Compound, Case, Theory, Remark, Result
"bare TiN(111), ending in Ti", "surface Ti atom (bonded to 3 N, and to 3 O of the adsorbate; 0.1 Å above the adsorbate-free surface's top heavy atom) beside reacted RuO4 (split into Ru (on Ti) and 4 × O (on Ti)), coverage 1.08 per nm²", PBEsol ΔSCF on r2SCAN+rVV10 geometries, "its lab check passed, but had no case like this; its calibration, in a metal, may not carry over; other products may be lower", "Ti 2p3/2 binding energy (referenced to the Fermi level, calibrated to one measured line) 455.27 eV"
bare Ir(111), "Ti atom (bonded to 4 O) of intact adsorbed Ti(OiPr)4, coverage 0.63 per nm²", PBEsol ΔSCF on r2SCAN+rVV10 geometries, "its lab check passed, but had no case like this; its calibration, in a metal, may not carry over; less sure for a transition metal in a compound", "Ti 2p3/2 binding energy (referenced to the Fermi level, calibrated to one measured line) 455.97 eV"
surface-hydroxylated anatase TiO2(001) (4.7 OH_t/nm²), "surface Ti atom (bonded to 5 O, and to O of the adsorbate; 1.5 Å below the adsorbate-free surface's top heavy atom) beside the adsorbed product of the step O-H* + Ti(OMe)4 → O-Ti(OMe)3* + MeOH, adsorbate coverage of 0.78 per nm²", PBEsol ΔSCF on r2SCAN+rVV10 geometries, "its lab check passed, but had no case like this; the real surface's full reconstruction is left out; its calibration, in a metal, may not carry over; the product may have lower forms; less sure for a transition metal in a compound", BE(Ti 2p3/2) relative to E_vac of the surface prior to adsorption (single-line experimental calibration) 462.93 eV
clean C54-TiSi2(001), "Ti atom (bonded to 4 N, and to 2 Si of the surface) of intact adsorbed Ti(NMe2)4, adsorbate coverage of 0.64 per nm²", r2SCAN ΔSCF on r2SCAN+rVV10 geometries, "its lab check passed, but had no case like this; the thin slab distorts; the surface is metastable, as it has a lower form; partly dissociated, with a bond stretched by over 18%; its calibration, in a metal, may not carry over; less sure for a transition metal in a compound", "Ti 2p3/2 binding energy (referenced to the Fermi level, calibrated to one measured line) 455.06 eV"
TiN(111)/orthorhombic Hf0.5Zr0.5O2/TiN(111) stack with 5.6 additional O atoms per nm², "Ti atom (bonded to 3 N at 1.99 to 2.08 Å, 2 O at 2.17 to 2.27 Å and 1 Cl at 2.45 Å; bonded to the added Cl; in the electrode's outer plane that the polarization points towards) at interstitial Cl (1.5 Å into the orthorhombic Hf0.5Zr0.5O2 from the electrode's outer plane that the polarization points towards) in a stack", r2SCAN ΔSCF, atoms' shifts narrowly missed their lab check; one small model of the interface; the oxide has a head-to-head domain wall; includes a wider rearrangement of the stack; atoms move off their sites, "Ti 2p3/2 BE (vs. EF, calibrated to one measured line) 454.60 eV; shift in the titanium 2p binding energy from its average in the interior of the electrode in the structure without the defect -0.55 eV"
bare (100)-oriented germanium surface with asymmetric dimers in a primitive (2×2) pattern, "Ti atom (in Cl3Ti; bonded to 3 Cl, and to 2 Ge of the surface) of the adsorbed product of the step TiCl4 → TiCl3* + Cl*, adsorbate coverage of 0.78 per nm²", HSE06 ΔSCF on r2SCAN+rVV10 geometries, "its lab check passed, but had no case like this; its calibration, in a metal, may not carry over; the product may have lower forms; less sure, as electrons probably drifted into a level that the hole pulls down; less sure for a transition metal in a compound", BE(Ti 2p3/2) relative to E_vac of the surface prior to adsorption (single-line experimental calibration) 460.39 eV
α-cristobalite SiO2(101) surface with 4.9 single silanol groups per nm², "Ti atom (in C9H21O3Ti; bonded to 3 O, and to O of the surface) of the adsorbed product of the step O-SiMe3* + Ti(OiPr)4 → O-Ti(OiPr)3* + SiMe3(OiPr) (earlier: SiMe3(NMe2) binds at O-H and loses NMe2 as HNMe2), adsorbate coverage of 0.61 per nm²", r2SCAN ΔSCF on r2SCAN+rVV10 geometries, "its lab check passed, but had no case like this; its calibration, in a metal, may not carry over; the product may have lower forms; less sure for a transition metal in a compound", BE(Ti 2p3/2) relative to E_vac of the surface prior to adsorption (single-line experimental calibration) 463.21 eV